Compound & Symmetry & Case & Theory & Remark & Result \\
\hline
elementary step HCN* → CH* + N* at the Si/Ti-terminated (0001) surface of Ti$_{5}$Si$_{3}$ & - & - & harmonic transition-state theory on RPBE//rev-vdW-DF2 & the program warned about an electronic state & lg(k$_{fwd}$/s⁻¹) at 200 °C -3.2; lg(k$_{fwd}$/s⁻¹) at 300 °C -0.3; lg(k$_{fwd}$/s⁻¹) at 400 °C 1.8; log10 γ at 300 °C, γ = reaction probability per gas-surface collision 0.0 \\
the gas-phase ligand exchange TiI4 + Ga(CH3)3 → Ti(CH3)I3 + Ga(CH3)2I & - & - & transition-state theory with Eckart tunneling on ωB97M-V//ωB97X-D3(BJ) & not checked against measurements & log10 of the high-pressure-limit rate constant (cm³ molecule⁻¹ s⁻¹) at 100 °C -17.3; log10 of the high-pressure-limit rate constant (cm³ molecule⁻¹ s⁻¹) at 200 °C -16.8; log10 of the high-pressure-limit rate constant (cm³ molecule⁻¹ s⁻¹) at 300 °C -16.4; log10 of the high-pressure-limit rate constant (cm³ molecule⁻¹ s⁻¹) at 400 °C -16.1 \\
originally bare (1$\bar{1}$02) face of alpha-Al$_{2}$O$_{3}$ after uptake of 6.6 HF molecules per square nanometer & - & reaction HF(g) → HF(surface, split or whole), 1.22 nm² cell & RPBE//r2SCAN+rVV10 & not checked against measurements & mean reaction energy between zero coverage and this coverage -1.61 eV; mean energy change of the reaction on going from 4.1 nm⁻² to this coverage -1.39 eV \\
zinc-blende GaP & F-43m & Si on Ga's site next to a vacancy of Ga, charge -2, Cs symmetry, local vibrational mode: the highest of 4, mainly a stretch of P-Si & r2SCAN meta-GGA & - & ²⁸Si→³⁰Si isotope shift of the harmonic frequency for the defect's Si atom -9.4 cm-1 \\
clean InP(111)A-2×2 & - & reaction SiH4(g) → SiH3* + H* (dissociative adsorption; SiH3 goes to the P atom and H to the In atom) at two bonded surface atoms (bare In and bare P), 1.80 nm² cell & transition-state theory on RPBE//r2SCAN+rVV10 & r2SCAN+rVV10 missed its lab check on barriers & base-10 logarithm of the per-site rate (s⁻¹, per free site) of barrier crossing from the gas at 1 Torr and 400 °C -6.9; base-10 logarithm of the per-site rate (s⁻¹, per free site) of barrier crossing from the gas at 1 Torr and 550 °C -5.0; base-10 logarithm of the per-site rate (s⁻¹, per free site) of barrier crossing from the gas at 1 Torr and 700 °C -3.7 \\
diamond(111) with 1 ML of H (one on each surface C atom) & - & band of the C-H stretch of CH bonded to three C (16 modes per cell), 0.9 nm² cell & rev-vdW-DF2 & not checked against measurements & infrared band strength per cell for out-of-plane polarisation 210 km/mol \\
amorphous SiBCN network in which 8% of the atoms are hydrogen (simulation cell Si$_{28}$B$_{24}$N$_{54}$C$_{8}$H$_{10}$) & - & reaction B-C + CH3OH → B-OCH3 + H-C of one molecule with one B-C bond, at one 1.65 Å bond picked for a low transition state, with the attacked B bonded to 2 N and 1 C, and the leaving C to 3 B and 1 Si at angles of 103°, 113° and 117° to the bond, at the transition state & r2SCAN+rVV10 & the glass is a bond-switching model & Bader charge on the attacked B atom 2.25 e; Bader effective charge of the departing C atom -2.54 e; net Bader charge on the reacting molecule's O -1.35 e; net atomic charge of the transferred H from Bader analysis 0.56 e \\
ordered Hf$_{0.5}$Zr$_{0.5}$O$_{2}$ & Pc, no. 7 & complex formed by a vacant O site and Hf-site W ($\mathrm{Va_{O}}$–$\mathrm{W_{Hf}}$), an ordered alloy, in its lowest form at each charge & r2SCAN meta-GGA & the spin is unsure; its two charges lie on unlike sites or axes; not checked against measurements & triple donor level (3+/2+) above E$_{v}$ 2.35 eV; pressure coefficient of the energy separation from the VBM up to the (+3/+2) level -22 meV/GPa; d[E$_{C}$ − ε(+3/+2)]/dP 35 meV/GPa \\
interstitial Pt inside the layer in free-standing monolayer 2H-MoTe2 & - & - & r2SCAN+rVV10 + SOC & such values missed their lab check & double donor level (2+/1+) above E$_{v}$ -0.55 eV; double donor level (2+/1+) below E$_{c}$ 1.59 eV; ε(+2/+1) − E$_{vac}$ -5.49 eV; donor level (1+/0) above E$_{v}$ 0.11 eV; donor level (1+/0) below E$_{c}$ 0.93 eV; ε(+1/0) − E$_{vac}$ -4.84 eV \\
perovskite BaTiO$_{3}$ with 1 Ti replaced by C in a supercell of 8 formula units & - & stress-free, space group R3m, pseudocubic axes a ≤ b ≤ c & DFT-LDA & the same calculation in PBEsol on the r2SCAN+rVV10 structure missed its lab check; functionals give different forms of the perovskite cell & optical dielectric constant along the a axis 5.60; ion-clamped dielectric constant along b 5.60; clamped-ion dielectric constant in the c direction 5.60 \\
ligand-exchange pathway from In(CH$_{3}$)$_{3}$ + BBr$_{3}$ to In(CH$_{3}$)$_{2}$Br + BBr$_{2}$CH$_{3}$ in the gas phase & - & - & transition-state theory with Eckart tunneling on ωB97M-V//ωB97X-D3(BJ) & not checked against measurements & log10 P$_{rxn}$ (per collision, T = 100 °C, high-pressure limit) -8.3; log10 P$_{rxn}$ (per collision, T = 200 °C, high-pressure limit) -7.8; log10 P$_{rxn}$ (per collision, T = 300 °C, high-pressure limit) -7.5; log10 P$_{rxn}$ (per collision, T = 400 °C, high-pressure limit) -7.3 \\
In-Zn-O in the amorphous phase (In:Zn at. ratio 1:5) & - & Zn atom (neighbours O at 1.90, 1.99 and 2.10 Å; H at 1.61 Å; nearest metal Zn at 2.63 Å; 1.61 Å from the defect) at an O vacancy holding one H (charge +1; as H on metal; the missing O was bonded to 1 In and 3 Zn; nearest metals Zn at 2.1 Å, Zn at 2.2 Å, Zn at 2.4 Å, In at 2.4 Å and Zn at 3.1 Å) & r2SCAN meta-GGA & such values missed their lab check; a learned potential made the glass; the sign means little, as η is near 1 & ⁶⁷Zn quadrupolar coupling constant C_Q -22.9 MHz; η (EFG) 0.96 \\